Computed values

crystal	symmetry	functional	density [g/cm³]	energy above competing phases [meV/atom]	cohesive energy [eV/atom]	states at Fermi level [per eV per atom]
Ba2Co5P4	#12	r2SCAN meta-GGA	6.29	60	4.47	0.46